Crystal & Space group & System & Method & Result & observed \\
\hline
BaCaTe2 & P4/mmm & - & BLYP & computed smallest direct gap 2.147 eV & - \\
SiCl3 & R-3 & - & r²SCAN+rVV10 & computed smallest direct gap 5.799 eV & - \\
orthorhombic ScAgHfS4 & Imma, no. 74 & - & HSEsol & computed smallest direct gap 1.474 eV & - \\
monoclinic Sb2OSe2 & C2/m, no. 12 & - & HISS & computed smallest direct gap 1.725 eV & - \\
rhombohedral MgZn4SSe4 & R3m, no. 160 & - & HLE16 & computed smallest direct gap 2.814 eV & - \\
gahnite (zinc aluminate) & - & ε = -2.25% along [110], all other strain components zero & HSE06 & computed smallest direct gap 6.067 eV; energy relative to the unstrained cell 5.931 meV/atom; uniaxial stress, positive in tension -9.109 GPa & - \\
KTlO2 & P63/mmc & on the lattice of KInO2 & AM05 & computed smallest direct gap 1.310 eV & - \\
orthorhombic LaInOSe2 & Aem2, no. 39 & - & AM05 & computed smallest direct gap 0.965 eV & - \\
SiC & P-6m2 & - & MS1 & computed smallest direct gap 2.239 eV & SiC (cubic, F-43m): smallest direct gap 6.0 eV (300 K) \\
orthorhombic ZnHg3S4 & Amm2, no. 38 & - & HSE06 & computed smallest direct gap 0.889 eV & - \\
orthorhombic AlBN2 & Pmn21, no. 31 & - & HSE06 & computed smallest direct gap 6.039 eV & - \\
NaCaIrH6 & F-43m & - & HSE06 & computed smallest direct gap 4.824 eV & - \\
orthorhombic ScTaN2O & Pmc21, no. 26 & - & r2SCAN & computed smallest direct gap 2.301 eV & - \\
Y2Sc2AlN5 & R3m & -1% uniaxial strain along [1-100] & r2SCAN & computed smallest direct gap 1.364 eV & - \\
cubic copper(I) tetracyanoborate (CuBC4N4) & P-43m, no. 215 & -2.4% isotropic strain within the (111) plane & HISS & computed smallest direct gap 5.579 eV & - \\
orthorhombic Ga3AlSb2As2 & Pmm2, no. 25 & - & evGW@r²SCAN & computed smallest direct gap 1.044 eV & - \\
tetragonal Rb2SrSnS4 & I-42m, no. 121 & - & HSE06 & computed smallest direct gap 3.475 eV & - \\
tetragonal Si7Ge & I-42m, no. 121 & - & HSE06 & computed smallest direct gap 1.260 eV & - \\
rhombohedral Sn5S2Se2Te & R3m, no. 160 & +1.2% isotropic strain within the (10-10) plane & HSE03 & computed smallest direct gap 0.242 eV; energy relative to the unstrained cell 1.343 meV/atom; mean in-plane stress, positive in tension 0.617 GPa & - \\
orthorhombic PbTi2O5 & Pmmn, no. 59 & under 6 GPa pressure & GLLB-SC & computed smallest direct gap 3.513 eV & - \\
triclinic seleninyl difluoride (SeOF2) & P1, no. 1 & under 1 GPa pressure & B3LYP & computed smallest direct gap 5.573 eV & - \\
AuAlTe2 & I-42d & - & MVS & computed smallest direct gap 1.897 eV & - \\
tetragonal Ba3In2O6 & I4/mmm, no. 139 & - & r²SCAN+D3(BJ)-ATM & computed smallest direct gap 1.963 eV & - \\
rhombohedral Zn4STe3 & R3m, no. 160 & - & evGW0@r²SCAN & computed smallest direct gap 1.712 eV & - \\